DFT results

We ran LDA on NiSi (Pmmn) and found that its density of states within about 0.2 eV of the Fermi energy is 0.272 states/eV per atom and its ⟨vF⟩ is 5.907 10⁵ m/s. We ran PBEsol on a 2D sheet of VS2 (same cell size and shape as WS2) and found that its density of states within about 0.2 eV of the Fermi energy is 0.531 states/eV per atom, its spin polarization near the Fermi level is -14.89 % and its maximum local spin moment is 0.706 Bohr magnetons. When FeCo2Ni4Ag (Pmm2) is calculated with vdW-DF2, the density of states within about 0.2 eV of the Fermi energy is 0.881 states/eV per atom, the spin polarization near the Fermi level is -67.42 % and the maximum local spin moment is 2.626 Bohr magnetons. We ran PBE+rVV10L on Ta3W2Pt5 (P4/mmm) (-2.25% biaxial strain in the (001) plane) and found that its density of states within about 0.2 eV of the Fermi energy is 0.692 states/eV per atom, its strain-induced change in total energy is 24.00 meV/atom and its mean biaxial stress (tension positive) is -10.80 GPa. When ordered Zr0.5Ti0.5C (Pmmn) is calculated with PBE, the density of states within about 0.2 eV of the Fermi energy is 0.143 states/eV per atom. When ScLuTi2O6 (P-3m1) is calculated with WC, the density of states within about 0.2 eV of the Fermi energy is 0.488 states/eV per atom, the spin polarization near the Fermi level is 46.33 % and the maximum local spin moment is 0.271 Bohr magnetons. When TiMoN2 (P-3m1) is calculated with PW91 (remark: doubtful: the k-mesh, or the interpolation on it, may be too coarse), the density of states within about 0.2 eV of the Fermi energy is 0.279 states/eV per atom. When Ba2Cu2PSb (P-6m2) (+2% equibiaxial strain in (0001)) is calculated with PBEsol (remark: doubtful), the density of states within about 0.2 eV of the Fermi energy is 0.175 states/eV per atom. We ran LDA on PtPd3SiGe3 (Pm) (same cell size and shape as PtNi3SiGe3) and found that its density of states within about 0.2 eV of the Fermi energy is 0.204 states/eV per atom. We ran PBEsol on ordered CdSe0.25Te0.75 (R-3m) (remark: doubtful) and found that its density of states within about 0.2 eV of the Fermi energy is 0.351 states/eV per atom. When In2Co3Ni3C2 (P-4m2) is calculated with r2SCAN, the density of states within about 0.2 eV of the Fermi energy is 0.650 states/eV per atom, the spin polarization near the Fermi level is -41.53 % and the maximum local spin moment is 1.169 Bohr magnetons. When PdCuSn8 (C222) (uniaxially strained by +1.2% along [100]) is calculated with PBE, the density of states within about 0.2 eV of the Fermi energy is 0.426 states/eV per atom and the tension-positive uniaxial stress is 0.398 GPa. We ran PBEsol on BaSrRu2O6 (P4/mmm) (-1.5% equibiaxial strain in (100)) (remark: doubtful) and found that its density of states within about 0.2 eV of the Fermi energy is 0.617 states/eV per atom and its maximum local spin moment is 0.973 Bohr magnetons. When AuIn3 (P63/mmc) is calculated with PBE+D4, the density of states within about 0.2 eV of the Fermi energy is 0.394 states/eV per atom. When AsTe (Fm-3m) (uniaxially strained by +2.4% along [111]) is calculated with PBEsol (remark: doubtful), the density of states within about 0.2 eV of the Fermi energy is 0.542 states/eV per atom, the ⟨vF⟩ is 14.66 10⁵ m/s and the strain-induced change in total energy is 1.282 meV/atom. We ran vdW-DF on SnReS3Se (P3m1) and found that its density of states within about 0.2 eV of the Fermi energy is 0.463 states/eV per atom, its spin polarization near the Fermi level is 50.16 % and its maximum local spin moment is 0.821 Bohr magnetons.